## rock-salt HgSe
HSE12s results
D(E) averaged from about 0.2 eV below to about 0.2 eV above E_F: 0.418 states/eV per atom
Fermi velocity averaged over the Fermi surface: 5.949 10⁵ m/s

## orthorhombic B4BiAsSb2 (space group Amm2), +1.6% equibiaxial strain in (001)
PBEsol results
strong-absorption onset (α = 10 μm⁻¹): 2.417 eV
reflectance (589 nm): 38.62 %
index of refraction n for 589 nm light: 4.280
k (589 nm): 0.122
index of refraction n for 193 nm light: 1.375
k (193 nm): 3.170

## tetragonal TiNi4In3 (space group I4/mmm)
MACE-MPA-0 (machine-learned potential) results
formation energy per atom: -0.21 eV per atom

## tetragonal Sc2NbSb (space group P4/mmm)
PET-OMat-S (machine-learned potential) results
bulk modulus B: 82 GPa

## BaEuAg2Cu2Ge4 (space group C222), +1% uniaxial strain along [001]
r2SCAN results
volume per atom: 20.5 Å^3/atom

## wurtzite AlAs (space group P6_3mc), under uniaxial strain of +2% in the [0001] direction, other dimensions fixed
PBEsol results
softest optical mode frequency at q = 0 (negative if unstable): 70.48 cm-1
average ε_∞: 9.660
mean long-wavelength refractive index: 3.108
observed: unstrained AlAs (F-43m): refractive index 2.97 (300 K); unstrained AlAs (zincblende, F-43m): electronic permittivity 8.16

## rhombohedral WTi2Mo2C5 (space group R3m), -3.6% equibiaxial strain in (0001)
LDA results
D(E) averaged from about 0.2 eV below to about 0.2 eV above E_F: 0.434 states/eV per atom

## Bi4Ti3O12 (space group I4/mmm), at 7.5 GPa
HSE06 results
remark: doubtful: the result may have an error that comes from the set-up or the analysis
median energy of optical transitions: 7.248 eV

## B6PAs3Sb2 (space group P3m1)
WC results
remark: doubtful: it includes the strain energy of another functional's geometry
formation energy per atom: 0.11 eV per atom

## tetragonal Pt4In3Sn (space group I4/mmm)
PBEsol results
C33: 163.3 GPa
C44: 27.62 GPa
Hill-averaged Poisson ratio: 0.452
polycrystalline longitudinal elastic wave velocity v_l: 3.474 km s⁻¹
polycrystalline shear wave velocity: 1.026 km s⁻¹
elastic Debye temperature θ_D: 133.6 K

## cubic CsAu (space group Pm-3m), at a pressure of 4 GPa
PBEsol results
calculated electronic band gap: 0.50 eV
observed: CsAu (CsCl type, Pm-3m) at ambient pressure: optical gap 2.6 eV (298 K)

## tetragonal Zn2SeO (space group P-4m2)
MVS results
remark: doubtful
hole effective mass (harmonic mean over directions): 0.697 mₑ